First-principles data

* VAsO4 (space group Pnma, no. 62): r2SCAN+U current spin polarization P (maximized over direction) 0.00 %, max. AM spin splitting 0.00 eV, average AM spin splitting 0.000 eV, stabilization energy of the best altermagnetic state over the best non-altermagnetic state -0.9 meV per magnetic atom
* CuMnWO5F (space group Pna2_1, no. 33): r2SCAN+U (remark: not an altermagnet) current spin polarization P (maximized over direction) 0.00 %, max. AM spin splitting 0.00 eV, average AM spin splitting 0.000 eV
* Cu2MoO5 (space group C2/m, no. 12): r2SCAN+U (remark: not an altermagnet) current spin polarization P (maximized over direction) 0.00 %, max. AM spin splitting 0.00 eV, average AM spin splitting 0.000 eV
* CuCr3S5 (space group Pna21): DFT (r2SCAN) current spin polarization P (maximized over direction) 0.00 %, max. AM spin splitting 0.00 eV, average AM spin splitting 0.000 eV, stabilization energy of the best altermagnetic state over the best non-altermagnetic state 0.0 meV per magnetic atom
* Ti3O5 (space group P-1): r2SCAN+U (remark: not an altermagnet) current spin polarization P (maximized over direction) 0.00 %, max. AM spin splitting 0.00 eV, average AM spin splitting 0.000 eV
* Magnéli phase V4O7: r2SCAN+U (remark: not an altermagnet) current spin polarization P (maximized over direction) 0.00 %, max. AM spin splitting 0.00 eV, average AM spin splitting 0.000 eV
* Cr2SiO4 (space group Fddd): DFT (r2SCAN) (remark: not an altermagnet) current spin polarization P (maximized over direction) 0.00 %, max. AM spin splitting 0.00 eV, average AM spin splitting 0.000 eV
* BiRuO3F (space group Cc, no. 9): DFT (r2SCAN) (remark: not an altermagnet) current spin polarization P (maximized over direction) 0.00 %, max. AM spin splitting 0.00 eV, average AM spin splitting 0.000 eV